Simulation summary

hydroxylated m-HfO<sub>2</sub>(001) at a bridging OH coverage of 7.6 nm⁻², surface Hf atom (bonded to 5 O, and to F of the adsorbate; 1.2 Å below the adsorbate-free surface's top heavy atom) beside reacted XeF2 (split into Xe (with no bond to the surface) and 2 × F (on Hf)), 0.95 nm⁻² coverage by HSE06 ΔSCF on r2SCAN+rVV10 geometries (remark: its lab check passed, but had no case like this; its calibration, in a metal, may not carry over; other products may be lower; less sure for a transition metal in a compound) → Hf 4f7/2 BE (vs. E<sub>vac</sub> of the adsorbate-free surface, one-point calibration to experiment) 21.89 eV